Simulation summary

Q: What does HSE06 ΔSCF on r2SCAN geometries give for La$_{Al}$ in α-Al$_2$O$_3$ (space group R-3c, rhombohedral) (charge 0, atom: O with 4 Al at 1.88 to 2.09 Å and 1 La at 2.85 Å, 2.9 Å from the defect) (remark: such values missed their lab check)?
A: The ΔE$_B$(O 1s) relative to the perfect crystal is 0.11 eV.

Task: estimate the HSE06 ΔSCF on r2SCAN geometries result for an O atom (neighbours Ga at 1.84 Å (which has 3 O), Ga at 1.87 Å (4 O), In at 2.34 Å (5 O); 2.59 Å from the defect) at an O vacancy holding two H (charge 0; as two H on metals; the missing O was bonded to 2 In, 1 Ga and 1 Zn; nearest metals In at 2.0 Å, Ga at 2.3 Å, In at 2.5 Å, Zn at 2.5 Å and Zn at 3.4 Å) in low-density amorphous InGaZnO$_4$ (4.75 g/cm³) (remark: not checked against measurements; a learned potential made the glass).
Answer: oxygen 1s core-level binding energy minus its mean value in the film without defects 0.10 eV

Task: estimate the r2SCAN ΔSCF on HSE06 geometries result for an O atom (bonded to 3 Ga at 1.86 to 1.93 Å; 4.7 Å into the amorphous InGaZnO4 from the interface) in a stack of non-crystalline HfO$_2$ layer over a non-crystalline InGaZnO$_4$ underlayer (remark: atoms' shifts narrowly missed their lab check; one small model of the interface).
Answer: O 1s XPS peak shift towards higher binding energy from the average position inside the amorphous InGaZnO$_4$ 1.09 eV

Q: What does r2SCAN ΔSCF give for an O atom (neighbours Zn at 1.91 Å (which has 3 O), Zn at 2.00 Å (4 O), Zn at 2.01 Å (4 O), In at 2.14 Å (5 O); 3.08 Å from the defect) at an O vacancy (charge +2; the missing O was bonded to 2 In and 2 Zn; nearest metals In at 2.2 Å, Zn at 2.5 Å, Zn at 2.5 Å, In at 2.7 Å and In at 3.2 Å) in amorphous In-Zn oxide (In:Zn = 1:3) (remark: not checked against measurements; a learned potential made the glass; without the cell's charged background, about 0.2 eV higher per unit of positive charge)?
A: The oxygen 1s core-level binding energy minus its mean value in the film without defects is 0.50 eV.

Q: What does PBEsol ΔSCF on r2SCAN geometries give for v$_{Hf}$–H$_{i}$ in hafnium zirconium oxide (HfZrO$_4$) (space group Pc, monoclinic) (polar orthorhombic phase, Hf and Zr in alternate (001) planes, charge -3, atom: O with 1 H at 0.97 Å, 1 Hf at 2.14 Å and 1 Zr at 2.18 Å, 1.0 Å from the defect) (remark: such values missed their lab check)?
A: The O 1s BE shift referenced to the same crystallographic site in the pristine host is 0.88 eV and the O 1s core-level shift with respect to the site-averaged pristine bulk value is 0.65 eV.

Task: estimate the HSE06 ΔSCF result for an O atom (bonded to 2 Si at 1.62 to 1.69 Å with an angle of 120°; 3.3 Å from the defect's centre; 0.5 Å into the Si from the interface) at a Si dangling bond (backed by three Si, a model of the Pb1 centre) (charge +1; 1.4 Å into the Si from the interface) in a stack of SiO2 on Si(001) under 1.5% biaxial tension (remark: atoms' shifts narrowly missed their lab check; one small model of the interface).
Answer: defect-induced shift in the O 1s binding energy of the same atom 0.55 eV

Q: What does r2SCAN ΔSCF give for an O atom (neighbours Zn at 1.95 Å (which has 4 O), In at 2.18 Å (6 O), In at 2.20 Å (4 O), In at 2.23 Å (5 O); 2.85 Å from the defect) at an O vacancy holding two H (charge 0; as two H on metals; the missing O was bonded to 2 In and 2 Zn; nearest metals Zn at 1.8 Å, In at 2.2 Å, In at 2.4 Å, Zn at 3.0 Å and Ga at 3.4 Å) in amorphous In-Ga-Zn-O (In:Ga:Zn = 1:1:2) (remark: not checked against measurements; a learned potential made the glass)?
A: The oxygen 1s core-level binding energy minus its mean value in the film without defects is 0.31 eV.

Q: What does HSE06 ΔSCF on r2SCAN geometries give for an O atom (of a hydroxyl; neighbours In at 2.13 Å (which has 6 O), In at 2.27 Å (6 O), In at 2.30 Å (6 O); H at 1.003 Å; 1.0 Å from the defect) at interstitial H (charge +1; as a hydroxyl; nearest metals In at 2.5 Å, In at 2.7 Å, In at 2.7 Å, In at 2.9 Å and In at 3.0 Å) in amorphous indium gallium oxide with an atomic In:Ga ratio of 3:1 (remark: a learned potential made the glass; includes a lasting rearrangement of the glass; without the cell's charged background, about 0.2 eV higher per unit of positive charge)?
A: The oxygen 1s core-level binding energy minus its mean value in the film without defects is 1.56 eV.